Computed values

When Y<sub>2</sub>ZnSi<sub>2</sub> (space group P4/mbm) is calculated with r2SCAN, the unscreened plasma energy of the conduction electrons is 2.88 eV, the lowest bare plasma energy over all polarisations is 2.68 eV, the energy of the lowest-lying plasmon is 14.98 eV, the solar-weighted absorptance of an optically thick sample is 49 %, the visible transmittance T<sub>vis</sub> at a film thickness of 10 nm is 23 % and the width of the hyperbolic frequency range is 0.00 eV.
We ran r2SCAN on BaNi<sub>2</sub>Zn (space group Pmma) and found that its unscreened plasma energy of the conduction electrons is 3.37 eV, its lowest bare plasma energy over all polarisations is 2.17 eV, its energy of the lowest-lying plasmon is 10.22 eV, its −Re(ε)/Im(ε) at a wavelength of 633 nm is 0.07, its solar-weighted absorptance of an optically thick sample is 45 % and its visible transmittance T<sub>vis</sub> at a film thickness of 10 nm is 30 %.
We ran r2SCAN on MgZr<sub>5</sub>In<sub>3</sub> (space group P6<sub>3</sub>/mcm) and found that its unscreened plasma energy of the conduction electrons is 3.16 eV, its lowest bare plasma energy over all polarisations is 2.00 eV, its energy of the lowest-lying plasmon is 14.32 eV, its solar-weighted absorptance of an optically thick sample is 46 %, its visible transmittance T<sub>vis</sub> at a film thickness of 10 nm is 23 % and its width of the hyperbolic frequency range is 0.00 eV.
When Y<sub>2</sub>NiIrZn (space group Imm2) is calculated with r2SCAN, the unscreened plasma energy of the conduction electrons is 3.32 eV, the lowest bare plasma energy over all polarisations is 2.49 eV, the energy of the lowest-lying plasmon is 13.18 eV, the solar-weighted absorptance of an optically thick sample is 43 %, the visible transmittance T<sub>vis</sub> at a film thickness of 10 nm is 27 % and the width of the hyperbolic frequency range is 0.00 eV.
When Sr<sub>2</sub>PtCuN (space group P4/mmm) is calculated with r2SCAN, the unscreened plasma energy of the conduction electrons is 1.57 eV, the lowest bare plasma energy over all polarisations is 1.22 eV, the energy of the lowest-lying plasmon is 9.93 eV, the solar-weighted absorptance of an optically thick sample is 59 %, the visible transmittance T<sub>vis</sub> at a film thickness of 10 nm is 31 % and the width of the hyperbolic frequency range is 0.00 eV.
We ran r2SCAN on SrAu<sub>2</sub>Si<sub>2</sub> (space group I4/mmm) and found that its unscreened plasma energy of the conduction electrons is 5.70 eV, its lowest bare plasma energy over all polarisations is 5.44 eV, its energy of the lowest-lying plasmon is 14.46 eV, its solar-weighted absorptance of an optically thick sample is 43 %, its visible transmittance T<sub>vis</sub> at a film thickness of 10 nm is 34 % and its width of the hyperbolic frequency range is 0.00 eV.
We ran r2SCAN on SrMgGe<sub>2</sub> (space group Pnma) and found that its unscreened plasma energy of the conduction electrons is 2.34 eV, its lowest bare plasma energy over all polarisations is 1.59 eV, its energy of the lowest-lying plasmon is 13.22 eV, its solar-weighted absorptance of an optically thick sample is 54 %, its visible transmittance T<sub>vis</sub> at a film thickness of 10 nm is 30 % and its width of the hyperbolic frequency range is 0.00 eV.
When Mg<sub>3</sub>NiRh<sub>2</sub>In<sub>3</sub> (space group P-62m) is calculated with r2SCAN, the unscreened plasma energy of the conduction electrons is 4.99 eV, the lowest bare plasma energy over all polarisations is 3.89 eV, the energy of the lowest-lying plasmon is 13.42 eV, the −Re(ε)/Im(ε) at a wavelength of 633 nm is 0.48, the solar-weighted absorptance of an optically thick sample is 34 % and the visible transmittance T<sub>vis</sub> at a film thickness of 10 nm is 32 %.
When L12 HoAl<sub>3</sub> is calculated with r2SCAN, the unscreened plasma energy of the conduction electrons is 6.06 eV, the energy of the lowest-lying plasmon is 15.26 eV, the solar-weighted absorptance of an optically thick sample is 40 %, the visible transmittance T<sub>vis</sub> at a film thickness of 10 nm is 12 % and the interband ε<sub>2</sub> averaged over 800–2500 nm is 11.
When La6NiZn5 (space group Immm) is calculated with r2SCAN, the unscreened plasma energy of the conduction electrons is 3.23 eV, the lowest bare plasma energy over all polarisations is 3.12 eV, the energy of the lowest-lying plasmon is 11.84 eV, the −Re(ε)/Im(ε) at a wavelength of 633 nm is 0.14, the solar-weighted absorptance of an optically thick sample is 37 % and the visible transmittance T<sub>vis</sub> at a film thickness of 10 nm is 21 %.
When BaRuIn4 (space group Pmma) is calculated with r2SCAN, the unscreened plasma energy of the conduction electrons is 3.43 eV, the lowest bare plasma energy over all polarisations is 2.63 eV, the energy of the lowest-lying plasmon is 11.54 eV, the solar-weighted absorptance of an optically thick sample is 45 %, the visible transmittance T<sub>vis</sub> at a film thickness of 10 nm is 24 % and the width of the hyperbolic frequency range is 0.00 eV.
When Mg<sub>6</sub>Ni<sub>2</sub>Ag (space group Immm) is calculated with r2SCAN, the unscreened plasma energy of the conduction electrons is 4.61 eV, the lowest bare plasma energy over all polarisations is 4.24 eV, the energy of the lowest-lying plasmon is 11.09 eV, the −Re(ε)/Im(ε) at a wavelength of 633 nm is 0.68, the solar-weighted absorptance of an optically thick sample is 27 % and the visible transmittance T<sub>vis</sub> at a film thickness of 10 nm is 21 %.
When Pd7ZnP2Te2 (space group I4/mmm) is calculated with r2SCAN, the unscreened plasma energy of the conduction electrons is 4.56 eV, the lowest bare plasma energy over all polarisations is 2.75 eV, the energy of the lowest-lying plasmon is 16.25 eV, the −Re(ε)/Im(ε) at a wavelength of 633 nm is 0.54, the solar-weighted absorptance of an optically thick sample is 32 % and the visible transmittance T<sub>vis</sub> at a film thickness of 10 nm is 22 %.
We ran r2SCAN on Zr<sub>2</sub>RuPt<sub>5</sub> (space group Pbam) and found that its unscreened plasma energy of the conduction electrons is 3.63 eV, its lowest bare plasma energy over all polarisations is 3.46 eV, its energy of the lowest-lying plasmon is 13.03 eV, its solar-weighted absorptance of an optically thick sample is 44 %, its visible transmittance T<sub>vis</sub> at a film thickness of 10 nm is 15 % and its width of the hyperbolic frequency range is 0.00 eV.
When BaAl<sub>4</sub> (space group I4/mmm) is calculated with r2SCAN, the unscreened plasma energy of the conduction electrons is 3.94 eV, the lowest bare plasma energy over all polarisations is 2.26 eV, the energy of the lowest-lying plasmon is 11.87 eV, the solar-weighted absorptance of an optically thick sample is 40 %, the visible transmittance T<sub>vis</sub> at a film thickness of 10 nm is 13 % and the width of the hyperbolic frequency range is 0.12 eV.
When 1T-VSeS (space group P3m1) is calculated with r2SCAN+rVV10, the unscreened plasma energy of the conduction electrons is 1.38 eV, the lowest bare plasma energy over all polarisations is 0.35 eV, the energy of the lowest-lying plasmon is 7.30 eV, the solar-weighted absorptance of an optically thick sample is 56 %, the visible transmittance T<sub>vis</sub> at a film thickness of 10 nm is 37 % and the width of the hyperbolic frequency range is 0.00 eV.